First-principles data

## Pd1 Si1 Te1 (space group No. 29), (100)-plane biaxial strain: +1%
hybrid DFT (HSE06) results
remark: doubtful: the average over energy may be far from the value at the Fermi level itself, and can even change the other way
D(E) averaged from about 0.4 eV below to about 0.4 eV above EF: 0.135 states/eV per atom

## NiIn4 (space group Im-3m)
DFT (r2SCAN) results
remark: doubtful
D(E) averaged from about 0.2 eV below to about 0.2 eV above EF: 0.517 states/eV per atom